Simulation summary

- one additional B atom incorporated in an amorphous WSi2 matrix, avg. over cells, w/o tunneling: RPBE + harmonic transition-state theory on rescaled r2SCAN geometries and vibrations (remark: not checked against measurements; a site's energy may be too low, if the glass itself settled; the glass itself settled at a site, which makes this unsure; a most stable site has a host atom moved to another place, and a lower one may have been missed; for H in metallic glasses such barriers are mostly above the measured ones; a learned potential made the glass; may be off by several orders of magnitude) log10 of the diffusivity in m²/s (25 °C) -37.2, log10 of the diffusivity in m²/s (100 °C) -31.1, log10 of the diffusivity in m²/s (400 °C) -20.2
- one additional O atom incorporated in an amorphous Ru72B28 matrix, avg. over cells, w/o tunneling: RPBE + harmonic transition-state theory on rescaled r2SCAN geometries and vibrations (remark: not checked against measurements; a most stable site has a host atom moved to another place, and a lower one may have been missed; an unconverged hop may be higher; leaves out a cell with no converged saddle; for H in metallic glasses such barriers are mostly above the measured ones; a learned potential made the glass; may be off by several orders of magnitude) log10 of the diffusivity in m²/s (25 °C) -33.8, log10 of the diffusivity in m²/s (100 °C) -28.4, log10 of the diffusivity in m²/s (400 °C) -18.8
- TiC (Fm-3m), He migration by the interstitial mechanism, at rest He takes a site of C and pushes that atom out: r2SCAN+rVV10 + harmonic transition-state theory on rescaled r2SCAN geometries and vibrations (remark: not checked against measurements; most of the impurity would be trapped at vacancies, so a measured diffusivity would be lower; reaching this path from the most stable site may cost more) log10 of the diffusivity in m²/s (100 °C) -21.9, log10 of the diffusivity in m²/s (400 °C) -15.7, log10 of the diffusivity in m²/s (800 °C) -12.9, activation energy of diffusion (Arrhenius slope at 400 °C) 1.02 eV, log10 of the diffusion prefactor D0 in m²/s (400 °C) -8.1
- TaN (P-62m), Ar migration by the interstitial mechanism, on the way Ar takes a site of N and pushes that atom out, in the fastest direction, along [001]: r2SCAN+rVV10 + harmonic transition-state theory on rescaled r2SCAN geometries and vibrations (remark: not checked against measurements; the small cell strains the interstitial, raising its energy; the small cell strains the saddle, raising its energy; one saddle of the network is mostly a move of host atoms, with an assumed prefactor; a lower path may have been missed; most of the impurity would be trapped at vacancies, so a measured diffusivity would be lower) log10 of the diffusivity in m²/s (100 °C) -51.4, log10 of the diffusivity in m²/s (400 °C) -30.9, log10 of the diffusivity in m²/s (800 °C) -21.4, activation energy of diffusion (Arrhenius slope at 400 °C) 3.40 eV, log10 of the diffusion prefactor D0 in m²/s (400 °C) -5.5
- an extra Br atom in amorphous Ru50Ta50, mean over cells, no tunneling: r2SCAN + harmonic transition-state theory (remark: not checked against measurements; a site's energy may be too low, if the glass itself settled; a most stable site has a host atom moved to another place, and a lower one may have been missed; the chain of hops may not join up in DFT; for H in metallic glasses such barriers are mostly above the measured ones; a learned potential made the glass; may be off by several orders of magnitude) log10 of the diffusivity in m²/s (25 °C) -52.2, log10 of the diffusivity in m²/s (100 °C) -43.1, log10 of the diffusivity in m²/s (400 °C) -27.1
- Co (No. 225), P_i diffusion, ferromagnetic state: r2SCAN + harmonic transition-state theory on rescaled RPBE geometries and vibrations (remark: not checked against measurements; this functional tends to overestimate metals' moments; most of the impurity would be trapped at vacancies, so a measured diffusivity would be lower) log10 of the diffusivity in m²/s (100 °C) -17.8, log10 of the diffusivity in m²/s (400 °C) -12.8, log10 of the diffusivity in m²/s (800 °C) -10.4, activation energy of diffusion (Arrhenius slope at 400 °C) 0.85 eV, log10 of the diffusion prefactor D0 in m²/s (400 °C) -6.4
- Ta2C (No. 164), Cl_i diffusion, kick-out configuration with Cl in place of C at the energy minimum, transport in the fastest direction, lying within the (001) plane: RPBE + harmonic transition-state theory on rescaled r2SCAN geometries and vibrations (remark: not checked against measurements; the lowest interstitial has a host atom off its site, which may take a high barrier to reach; in the undisturbed crystal it would dissolve less, bind to vacancies more strongly and perhaps move faster; one saddle of the network is mostly a move of host atoms, with an assumed prefactor; one hop wasn't confirmed by a DFT saddle, so a barrier may be higher; most of the impurity would be trapped at vacancies, so a measured diffusivity would be lower; reaching this path from the most stable site may cost more) log10 of the diffusivity in m²/s (100 °C) -37.1, log10 of the diffusivity in m²/s (400 °C) -23.9, log10 of the diffusivity in m²/s (800 °C) -17.8, activation energy of diffusion (Arrhenius slope at 400 °C) 2.19 eV, log10 of the diffusion prefactor D0 in m²/s (400 °C) -7.6
- an extra O atom in amorphous Ti35Al15N50, mean over cells, no tunneling: PBEsol + harmonic transition-state theory on rescaled r2SCAN geometries and vibrations (remark: not checked against measurements; the glass itself settled at a saddle, which makes this unsure; one hop may have a higher saddle; a most stable site has a host atom moved to another place, and a lower one may have been missed; leaves out a cell with no converged saddle; for H in metallic glasses such barriers are mostly above the measured ones; a learned potential made the glass; may be off by several orders of magnitude) log10 of the diffusivity in m²/s (25 °C) -59.6, log10 of the diffusivity in m²/s (100 °C) -49.0, log10 of the diffusivity in m²/s (400 °C) -30.1
- TiSi2 (No. 63), Cl_i diffusion, migrating chlorine ejects and replaces a lattice silicon atom, in the [010] direction, where transport is slowest: r2SCAN+rVV10 + harmonic transition-state theory on rescaled r2SCAN geometries and vibrations (remark: not checked against measurements; one hop wasn't confirmed by a DFT saddle, so a barrier may be higher; most of the impurity would be trapped at vacancies, so a measured diffusivity would be lower; reaching this path from the most stable site may cost more) log10 of the diffusivity in m²/s (100 °C) -25.4, log10 of the diffusivity in m²/s (400 °C) -16.5, log10 of the diffusivity in m²/s (800 °C) -12.5, activation energy of diffusion (Arrhenius slope at 400 °C) 1.46 eV, log10 of the diffusion prefactor D0 in m²/s (400 °C) -5.6
- MoN (No. 62), Br_i diffusion, parallel to [010], the direction of highest diffusivity, at equilibrium Br replaces one N and pushes it off its site: PBEsol + harmonic transition-state theory on rescaled r2SCAN geometries and vibrations (remark: not checked against measurements; the small cell strains the interstitial, raising its energy; the small cell strains the saddle, raising its energy; the barrier along one axis is at rougher settings; one hop wasn't confirmed by a DFT saddle, so a barrier may be higher; a lower path may have been missed; most of the impurity would be trapped at vacancies, so a measured diffusivity would be lower) log10 of the diffusivity in m²/s (100 °C) -74.2, log10 of the diffusivity in m²/s (400 °C) -44.3, log10 of the diffusivity in m²/s (800 °C) -30.4, activation energy of diffusion (Arrhenius slope at 400 °C) 4.97 eV, log10 of the diffusion prefactor D0 in m²/s (400 °C) -7.1
- one additional N atom incorporated in an amorphous Ta75Si25 matrix, avg. over cells, w/o tunneling: RPBE + harmonic transition-state theory on rescaled r2SCAN geometries and vibrations (remark: not checked against measurements; the glass itself settled at a site, which makes this unsure; a most stable site has a host atom moved to another place, and a lower one may have been missed; for H in metallic glasses such barriers are mostly above the measured ones; a learned potential made the glass; may be off by several orders of magnitude) log10 of the diffusivity in m²/s (25 °C) -46.1, log10 of the diffusivity in m²/s (100 °C) -38.2, log10 of the diffusivity in m²/s (400 °C) -24.0
- one additional He atom incorporated in an amorphous Ru50Ta50 matrix, avg. over cells, w/o tunneling: r2SCAN + harmonic transition-state theory (remark: not checked against measurements; a site's energy may be too low, if the glass itself settled; for H in metallic glasses such barriers are mostly above the measured ones; a learned potential made the glass; may be off by several orders of magnitude) log10 of the diffusivity in m²/s (25 °C) -30.5, log10 of the diffusivity in m²/s (100 °C) -25.6, log10 of the diffusivity in m²/s (400 °C) -16.9